{"compound": "HgRb2SnTe4", "space_group": "I-42m, #121", "method": "Boltzmann equation in r2SCAN", "off-diagonal share of the lattice thermal conductivity at 300 K from r2SCAN Boltzmann transport [%]": 14.25, "lattice thermal conductivity anisotropy κ_max/κ_min at 300 K (r2SCAN)": 2.13, "minimum over directions of the r2SCAN lattice thermal conductivity (LTC) at 300 K [W/m-K]": 0.39, "mean relative phonon linewidth at 300 K (r2SCAN) [%]": 4.7, "direction-averaged lattice contribution to the thermal conductivity at 300 K from Boltzmann transport theory at the r2SCAN level [W/m-K]": 0.54}